Calculated properties

PBE0-D3(BJ)/SMD//B3LYP-D4 with no outer waters run on aqueous conversion of [TiO(C2H3NO2)(OH)2]²⁻ (distorted square pyramidal, singlet, ligand bound by 1 O on N and 1 carbonyl O) to [Ti(C2H3NO2)(OH)4]²⁻ (octahedral, singlet, ligand bound by 1 O on N and 1 carbonyl O), balanced by liquid water; ligand, in any protonation state: acetohydroxamate (remark: not checked against measurements) finished: standard Gibbs energy change (ΔG°, 25 °C) = 15.8 kJ mol⁻¹
PBEsol ΔSCF on r2SCAN+rVV10 geometries run on hydroxylated (0001) surface of α-Al2O3 with a bridging OH density of 15.3 nm⁻², surface O atom (bonded to 2 Al, and to Ga of the adsorbate; accepting an H bond from O; level with the adsorbate-free surface's top heavy atom) beside the adsorbed product of the step O-H* + GaEt3 → O-GaEt2* + C2H6, 0.73 nm⁻² coverage (remark: its lab check passed, but had no case like this; the product may have lower forms) finished: O 1s binding energy shift relative to the substrate peak = -0.30 eV
r2SCAN+rVV10 run on sodium and aluminum co-doped zinc blende ZnO, 8.33 at.% Na and 8.33 at.% Al on the cation sublattice, relaxed lattice parameters and positions (zero stress), one Zn40Na4Al4O48 SQS, no configurational averaging (remark: the same calculation in HSE06 missed its lab check) finished: calculated energy band gap (counting any defect levels) = 1.12 eV
DD-r2SCAN run on o-HfO2 in Pca21, (H_i–Ta_Hf) defect complex, minimum-energy configuration at every charge state (remark: not checked against measurements) finished: relaxation volume in charge state 0 = -1.1 Å3, strain derivative of the formation energy in charge state 0 under tensile biaxial strain in the (001) plane = 19 meV/%, strain coefficient of the formation energy for uniaxial stress along [100], tension positive, charge state q = 0 = 26 meV/%
r2SCAN meta-GGA run on Zn2SnO4 (P4122) doped with 3.1×10^21 cm^-3 Mo on Sn sites (25% substitution), neutral dopants arranged periodically, cell fixed to the undoped r2SCAN cell (remark: not checked against measurements) finished: average relative lattice constant change expected on relaxing the supercell = -0.172 %, c-axis lattice strain upon cell relaxation = 0.272 %, lattice strain perpendicular to the c axis upon cell relaxation = -0.394 %, linear lattice strain per unit dopant concentration = -0.56 Å3, calculated band gap change due to dopant-induced lattice strain alone = 0.007 eV
rev-vdW-DF2//r2SCAN+rVV10 run on BaF2 (111), ligand transfer F* + Hacac → acac* + HF, which hands acac to a top Ba atom (originally bonded to 7 F), A = 1.48 nm² per surface cell (remark: r2SCAN+rVV10 missed its lab check on barriers; a lower path may exist) finished: intrinsic activation energy (relative to the adsorbed reactant) = 0.85 eV, TS energy relative to separated reactants = 0.15 eV, Ea,rev (from the adsorbed products) = 0.48 eV, overall activation energy with desorption included, taken as the largest climb from any state to a later one = 1.09 eV
r2SCAN+rVV10 run on 2×1-reconstructed silicon (001) surface passivated with hydrogen, reaction GaCH3(g) + H* → GaH(CH3)* (insertion in a surface bond) at a surface Ge atom next to Ge, lateral cell size 2.36 nm² (remark: its k-points omit Γ, so the gap may be too wide) finished: calculated initial band gap Eg of the thin slab with its surface states = 1.99 eV, calculated thin-slab band gap with surface states for the activated complex = 0.95 eV, calculated band gap of the thin slab with adsorbed products (surface states included) = 1.98 eV
r2SCAN meta-GGA run on O interstitial near the Si(001) interface with Si4O5N2, 2.7 Å deep in a-Si4O5N2 from interface 1, 1 N + 1 Si bonded in charge state 0, 2 Si bonded in charge state -2 (remark: one site in one model; not converged with the cell's size; the same calculation in HSE06 missed its lab check) finished: U_eff = E(q+1) + E(q−1) − 2E(q) at q = -1 = 0.43 eV
HSE06 ΔSCF on r2SCAN+rVV10 geometries run on α-cristobalite SiO2(101) surface with 4.9 single silanol groups per nm², N atom (in C10H26MoN3O; bonded to 2 C and Mo) of the adsorbed product of the step O-Mo(NtBu)2(NMe2)* + H2O → O-Mo(NtBu)(NHtBu)(NMe2)(OH)* (earlier: Mo(NtBu)2(NMe2)2 binds at O-H and loses NMe2 as HNMe2), 0.61 nm⁻² coverage (remark: its lab check passed, but had no case like this; the product may have lower forms) finished: N 1s binding energy (referenced to the vacuum level of the adsorbate-free surface, calibrated to one measured line) = 404.28 eV
r2SCAN+rVV10 run on SrZrO3 perovskite (2 N_O + 1 O vacancy per 8 f.u.), most stable configuration found, fully relaxed cell, P1 symmetry (remark: not checked against measurements) finished: N character of the VBM = 0.51, O character of the VBM = 0.36, Sr character of the VBM = 0.07, Zr character of the VBM = 0.06, Zr weight at the conduction band minimum (CBM) = 0.44, Sr weight at the conduction band minimum (CBM) = 0.24
HSE06 ΔSCF on r2SCAN+rVV10 geometries run on clean (10-10)-oriented GaN surface, Cl atom (bonded to 2 Ga of the surface) of reacted Si2Cl6 (split into Cl4Si2 (on Ga and N) and 2 × Cl (on Ga)), 1.01 nm⁻² coverage (remark: its lab check passed, but had no case like this; other products may be lower) finished: Cl 2p3/2 binding energy (referenced to the vacuum level of the adsorbate-free surface, calibrated to one measured line) = 203.93 eV
r2SCAN meta-GGA run on amorphous phase of In-Ga-Zn-O with 3:2:1 cation stoichiometry, In atom (with a share of the trapped electrons; neighbours O at 2.12, 2.12, 2.17 and 2.45 Å; nearest metal In at 2.90 Å; 1.69 Å from the defect) at an O vacancy with one H 2.8 Å away (charge -1; as H on metal; the missing O was bonded to 4 In; the metals nearest to the vacant site are In at 1.7 Å, In at 2.0 Å, In at 2.2 Å, In at 2.4 Å and Ga at 3.4 Å) (remark: such values missed their lab check, which had only other elements; a learned potential made the glass; it may ionize in a larger cell; metals trap two of the electrons, and in HSE06 such forms are almost never as stable as charge +1) finished: ¹¹⁵In quadrupolar coupling constant C_Q = -139 MHz, asymmetry parameter η of the electric field gradient tensor = 0.48